According to ωB97M-V//ωB97X-D3(BJ), gaseous AsMe(NiPr2) (name: (diisopropylamido)(methyl)arsenic) (remark: not checked against measurements) has an adiabatic electron affinity of 0.79 eV.
According to binary-encounter-Bethe (BEB) theory on G0W0 levels//ωB97X-D3(BJ), gaseous AlF2Br (name: bromodifluoroaluminium) (remark: not checked against measurements) has a total electron-impact ionization cross section at 100 eV of 8.18 Å², a total electron-impact ionization cross section at 200 eV of 6.76 Å², a total electron-impact ionization cross section at 500 eV of 4.13 Å² and a total electron-impact ionization cross section at 1000 eV of 2.55 Å².
At the DD-r²SCAN level, the point defect Re$_{\mathrm{Al}}$ in wurtzite aluminum nitride [P6$_3$mc, hexagonal] (spin magnetic moments of 1 and 0 μB in charge states +1 and 0, respectively) shows a total mass-weighted distortion ΔQ (+1/0) of 1.95 amu^½ Å and a maximum atomic displacement between charge states +1 and 0 of 0.13 Å.
According to HISS, a V_Si defect near SiO$_2$-covered Si(001) (model 3) (at a depth of 4.9 Å in the Si from interface 1, site bound to 4 Si, Fermi energy at the Si valence band edge, Si as reference state) (remark: one site in one model; a nearby site is lower; a lower state of another sort isn't counted; not checked against measurements) has a formation energy of the -1 charge state of 5.07 eV.
According to r2SCAN meta-GGA, an O atom (bonded to 2 In, 1 Ga and 1 Zn at 1.95 to 2.22 Å) in amorphous 3:1:1 indium-gallium-zinc oxide (quenched sample no. 8, free of defects) (remark: such values missed their lab check; a learned potential made the glass) has a ¹⁷O C_Q of -2.41 MHz and an EFG asymmetry parameter η of 0.28.
According to PBE0-D3(BJ)/SMD//B3LYP-D4, the breaking of the silicon-silicon bond in Si(SiH$_3$)$_2$(OH)-SiH$_3$ (a molecular model of silicon) by the OH⁻ ion in water (6 additional explicit H₂O, etchant at 1 mol L⁻¹, associative reaction path) (remark: this method missed its lab check) has a Gibbs free energy barrier at 25 °C (largest rise from the reactants or any preceding minimum) of 56.4 kJ mol⁻¹ and a log10 of the Eyring rate constant per bond (s⁻¹) at 25 °C and 1 M etchant of 2.9.
At the PBEsol on r²SCAN geometries level, W diffusing by the vacancy mechanism in tantalum nitride (TaN) [P-62m, hexagonal] (replacing tantalum, with a tantalum-site vacancy as its partner) (remark: the same calculation in r2SCAN missed its lab check; may not be converged with the cell's size; a lower path may be missing) shows an E$_a$ for diffusion at constant c$_v$ of 4.08 eV.
According to DD-PBE0 on HSE06 geometries, the F$_{\mathrm{O}}$-La$_{\mathrm{Zr}}$ associate in HZO (HfZrO$_4$) [Pc, monoclinic] (polar orthorhombic phase, Hf and Zr in alternate (001) planes, charge +1, spin 1/2, on the O site with 2 Hf and 1 Zr at a mean 2.11 Å, about C1 symmetry, nucleus: Zr with 7 O at 2.02 to 2.29 Å, 2.12 Å from the atom with the most spin) (remark: a lower, rearranged state exists) has a quadrupolar coupling constant of ⁹¹Zr of 41.4 MHz and a net spin within the atom's Voronoi cell of -0.013 electrons.
According to r²SCAN with a full core hole, an O atom (neighbours Zn at 2.05 Å (which has 4 O), In at 2.19 Å (5 O), In at 2.22 Å (6 O), In at 2.30 Å (5 O), Zn at 2.33 Å (5 O)) in amorphous In-Zn oxide (In:Zn = 1:2) (defect-free, quenched sample 1, 1 eV broadening, energy scale calibrated to ZnO's measured peak) (remark: such values missed their lab check; a learned potential made the glass) has a leading-edge position of the O K-edge XAS at σ$_{abs}$ = 0.25 Mb of 531.59 eV, an O K-edge absorption centroid position in the 528–548 eV window of 538.52 eV, an O K-edge XAS peak position (1st of 3 peaks) of 533.8 eV, an E$_{peak}$ (O K-edge XAS, 2nd of 3 peaks) of 539.1 eV and an E$_{peak}$ (O K-edge absorption, peak 3 of 3) of 540.9 eV.
At the GGA-PBEsol level, a 5-atom Sb cluster on the bare RuO$_2$(110) surface (unreacted with the surface) (remark: the same calculation in r2SCAN+rVV10 missed its lab check; the slab's magnetism may be an artefact) shows a total energy difference, heaped or upright configuration minus flat-lying configuration of 0.77 eV.
At the r²SCAN+rVV10 level, the reaction C2H2(g) → C2H2* (addition to dangling bonds; one C atom bonds to each site) at the two atoms of one dimer (bare Ge and bare Ge) on otherwise Cl-terminated Ge(001)-(2×1) (2.56 nm² supercell) (remark: not checked against measurements) shows an adsorption energy before reaction (negative if bound) of -0.89 eV and a reaction energy ΔE, separated reactants → product of -2.25 eV.
According to r2SCAN meta-GGA, the Li$_{\mathrm{Ga}}$-Li$_{\mathrm{Ga}}$ associate in beta-gallium(III) oxide (charge 0, on the Ga site with 4 O at 1.84 to 1.87 Å, atom: Li with 4 O at 1.85 to 2.05 Å, part of the defect) has a net Bader charge on Li in the ground state of 0.86 e.